We ran PBEsol on LuNi2 Laves phase (Fd-3m) and found that its resistivity at 300 K is 21.9 μΩ cm.